Ba5SrMg4 in P4/mmm, Li substituting for Mg (site 1 of 2), 1 in 16
functional: DFT-HSE06
substitution energy: 0.2 eV